First-principles data

Within r²SCAN+U+rVV10, KCuNpCl6 (P-31c) is found to have an average Bader volume of K of 21.5 Å³, an average Bader volume of Cu of 12.4 Å³, an average Bader volume of Np of 18.3 Å³ and an average Bader volume of Cl of 32.7 Å³. Br$_{5}$ITl (No. 2) was studied in r²SCAN+rVV10, where its average Bader volume of Tl equals 22.4 Å³, its average Bader volume of I equals 37.5 Å³ and its average Bader volume of Br equals 37.9 Å³. Within r²SCAN, Fe$_{3}$NiP$_{4}$ (No. 6) is found to have an average Bader volume of Fe of 9.3 Å³, an average Bader volume of Ni of 9.7 Å³ and an average Bader volume of P of 13.7 Å³. NiPd14Pt (Amm2) was studied in r²SCAN, where its average Bader volume of Ni equals 11.1 Å³, its average Bader volume of Pd equals 14.9 Å³ and its average Bader volume of Pt equals 17.1 Å³. Within r²SCAN+U, Li2VWO6 (P1) is found to have an average Bader volume of Li of 3.0 Å³, an average Bader volume of V of 7.0 Å³, an average Bader volume of W of 8.7 Å³ and an average Bader volume of O of 12.9 Å³. BaCa$_{2}$Cs$_{3}$I$_{9}$ (No. 164) was studied in r²SCAN+rVV10, where its average Bader volume of Cs equals 46.4 Å³, its average Bader volume of Ba equals 27.9 Å³, its average Bader volume of Ca equals 14.1 Å³ and its average Bader volume of I equals 58.4 Å³. Within r²SCAN, Ca$_{3}$P$_{2}$S$_{8}$ (No. 164) is found to have an average Bader volume of Ca of 14.9 Å³, an average Bader volume of P of 8.8 Å³ and an average Bader volume of S of 28.5 Å³. Ba$_{2}$IrNi$_{2}$ (No. 166) was studied in r²SCAN+rVV10, where its average Bader volume of Ba equals 40.5 Å³, its average Bader volume of Ni equals 14.8 Å³ and its average Bader volume of Ir equals 25.0 Å³. Within r²SCAN, La4RhPd (P4/mcc) is found to have an average Bader volume of La of 29.1 Å³, an average Bader volume of Rh of 27.7 Å³ and an average Bader volume of Pd of 28.7 Å³. ordered Ge$_{0.25}$Si$_{0.75}$O$_{2}$ (No. 154) was studied in r²SCAN, where its average Bader volume of Ge equals 7.5 Å³, its average Bader volume of Si equals 2.7 Å³ and its average Bader volume of O equals 17.3 Å³. Al$_{6}$Cu$_{10}$Zn (No. 162) was studied in r²SCAN, where its average Bader volume of Cu equals 15.7 Å³, its average Bader volume of Zn equals 16.6 Å³ and its average Bader volume of Al equals 7.8 Å³. Within r²SCAN, IrMnSi (No. 189) is found to have an average Bader volume of Mn of 10.6 Å³, an average Bader volume of Ir of 20.5 Å³ and an average Bader volume of Si of 11.0 Å³. Within r²SCAN, AgAl$_{3}$Sr$_{2}$ (No. 8) is found to have an average Bader volume of Sr of 20.3 Å³, an average Bader volume of Ag of 31.3 Å³ and an average Bader volume of Al of 26.6 Å³. CaAg2MgF6 (P21/c) was studied in r²SCAN, where its average Bader volume of Ag equals 18.9 Å³, its average Bader volume of Ca equals 11.2 Å³, its average Bader volume of Mg equals 4.4 Å³ and its average Bader volume of F equals 13.5 Å³. Within r²SCAN+rVV10, thallium(I) trithiocarbonate (No. 15) is found to have an average Bader volume of Tl of 28.5 Å³, an average Bader volume of C of 10.1 Å³ and an average Bader volume of S of 25.0 Å³. Within r²SCAN, Ga$_{3}$Rh$_{2}$Sr$_{4}$ (No. 12) is found to have an average Bader volume of Sr of 23.8 Å³, an average Bader volume of Rh of 27.6 Å³ and an average Bader volume of Ga of 30.2 Å³. GaPtRhZn (No. 47) was studied in r²SCAN, where its average Bader volume of Rh equals 16.1 Å³, its average Bader volume of Pt equals 18.5 Å³, its average Bader volume of Zn equals 10.1 Å³ and its average Bader volume of Ga equals 10.8 Å³. Within r²SCAN, Li$_{2}$S$_{2}$Zn (No. 156) is found to have an average Bader volume of Li of 3.6 Å³, an average Bader volume of Zn of 13.3 Å³ and an average Bader volume of S of 31.1 Å³. Within r²SCAN, LaSiAs3 (Pbca) is found to have an average Bader volume of La of 21.7 Å³, an average Bader volume of Si of 12.5 Å³ and an average Bader volume of As of 28.3 Å³. Within r²SCAN, IrLi$_{4}$O$_{6}$Pd (No. 5) is found to have an average Bader volume of Li of 3.0 Å³, an average Bader volume of Pd of 10.8 Å³, an average Bader volume of Ir of 11.9 Å³ and an average Bader volume of O of 12.5 Å³. Cu$_{6}$SSe$_{2}$ (No. 12) was studied in r²SCAN, where its average Bader volume of Cu equals 13.4 Å³, its average Bader volume of Se equals 27.3 Å³ and its average Bader volume of S equals 20.4 Å³. ordered Sr$_{0.5}$Ca$_{0.5}$Si (No. 38) was studied in r²SCAN, where its average Bader volume of Sr equals 20.6 Å³, its average Bader volume of Ca equals 15.8 Å³ and its average Bader volume of Si equals 33.3 Å³. Within r²SCAN, CuRhZr (No. 63) is found to have an average Bader volume of Zr of 13.8 Å³, an average Bader volume of Rh of 20.6 Å³ and an average Bader volume of Cu of 13.9 Å³. BeKRbBr₄ (P2₁/m, No. 11) was studied in r²SCAN+rVV10, where its average Bader volume of Rb equals 29.2 Å³, its average Bader volume of K equals 21.1 Å³, its average Bader volume of Be equals 2.1 Å³ and its average Bader volume of Br equals 40.3 Å³. Within r²SCAN+rVV10, Cs2NaBP2 (C2/m) is found to have an average Bader volume of Cs of 39.9 Å³, an average Bader volume of Na of 10.8 Å³, an average Bader volume of B of 18.6 Å³ and an average Bader volume of P of 38.7 Å³. Within r²SCAN, CaCo$_{4}$Ge$_{4}$Sn$_{2}$ (No. 121) is found to have an average Bader volume of Ca of 13.0 Å³, an average Bader volume of Co of 13.1 Å³, an average Bader volume of Sn of 20.6 Å³ and an average Bader volume of Ge of 18.1 Å³. Within r²SCAN, Fe$_{6}$PdPt$_{5}$ (No. 71) is found to have an average Bader volume of Fe of 10.2 Å³, an average Bader volume of Pd of 15.5 Å³ and an average Bader volume of Pt of 17.9 Å³. VCo5Ni6 (Immm) was studied in r²SCAN, where its average Bader volume of V equals 9.1 Å³, its average Bader volume of Co equals 10.7 Å³ and its average Bader volume of Ni equals 11.2 Å³. Within r²SCAN+U, CuAl2O4 (I41/amd) is found to have an average Bader volume of Cu of 10.2 Å³, an average Bader volume of Al of 3.2 Å³ and an average Bader volume of O of 12.2 Å³. Nb8Mo (I4/mmm) was studied in r²SCAN, where its average Bader volume of Nb equals 17.5 Å³ and its average Bader volume of Mo equals 19.2 Å³. Ge$_{4}$Hf$_{2}$Ni$_{4}$Sc (No. 71) was studied in r²SCAN, where its average Bader volume of Sc equals 11.2 Å³, its average Bader volume of Hf equals 13.4 Å³, its average Bader volume of Ni equals 13.1 Å³ and its average Bader volume of Ge equals 18.0 Å³. Within r²SCAN, Hf$_{2}$MnRu (No. 123) is found to have an average Bader volume of Hf of 14.5 Å³, an average Bader volume of Mn of 18.0 Å³ and an average Bader volume of Ru of 21.3 Å³.